Computed values

YSc6GaN8 (space group Pm) was studied in DFT-LDA (remark: doubtful: the gap is so narrow that the bands may be crossed or inverted), where its calculated minimum direct band gap equals 0.062 eV.
Within HSEsol, hexagonal GeSb4Te7 (space group P-3m1) (remark: doubtful: the step to a band edge, which was taken from another method's bands, may not hold here) is found to have a calculated minimum direct band gap of 0.326 eV.
KNa2PS4 (space group I-42m) was studied in GGA-PBE, where its calculated minimum direct band gap equals 2.640 eV.
Within HSEsol, ordered In0.5Ga0.5Se (space group P3m1) is found to have a calculated minimum direct band gap of 1.042 eV.
Within HSE03, ordered Ga0.4Al0.6P0.8As0.2 (space group Imm2) is found to have a calculated minimum direct band gap of 2.092 eV.
Ga2SbAs (space group P-4m2) was studied in HSE06@PBE, where its calculated minimum direct band gap equals 0.901 eV. In the lab, GaAs0.5Sb0.5 (alloy, F-43m) shows a band gap of 0.81 eV.
GaScAl2O6 (space group R3) (-2.25% biaxial strain in the (0001) plane) was studied in GW (G₀W₀@PBE), where its calculated minimum direct band gap equals 7.348 eV.
ScSbSeTe2 (space group P21/m) (biaxially strained by -4.5% in the (001) plane, cell otherwise fixed) was studied in PBE+D3(BJ), where its calculated minimum direct band gap equals 0.416 eV.
Sr2NI (space group R-3m) (on the lattice of Ba2NI) was studied in DFT-LDA, where its calculated minimum direct band gap equals 1.400 eV.
Within GW (G₀W₀@LDA), 1T-HfS2 (space group P-3m1) (+2% uniaxial strain along [1-100], other dimensions held) is found to have a calculated minimum direct band gap of 2.922 eV.
YScTa2O8 (space group C2) (ε_biax = +0.5% in the (001) plane) was studied in GGA-PBE, where its calculated minimum direct band gap equals 3.926 eV.
CaY2SnS6 (space group P-6m2) was studied in HSE, where its calculated minimum direct band gap equals 0.589 eV.
Within HSE06@PBE, Bi3SbSTe5 (space group P1) (shear strain of +1.5% between the [010] and [100] directions) is found to have a calculated minimum direct band gap of 0.601 eV.
barium titanate (space group Pm-3m) (using the BaZrO3 cell parameters) was studied in GW (G₀W₀@PBEsol), where its calculated minimum direct band gap equals 2.825 eV. Experiment gives unstrained BaTiO3 (Pm-3m) a band gap of 3.41 eV (thermal gap from high-temperature equilibrium conductivity (above 600 C), conductivity minimum vs PO2).
Within r²SCAN, MgCd2SnS4 (space group P3m1) (using the MgCd2ZnS4 cell parameters) is found to have a calculated minimum direct band gap of 1.365 eV.
Within r²SCAN, Hf2TiSnO8 (space group P2) is found to have a calculated minimum direct band gap of 3.541 eV.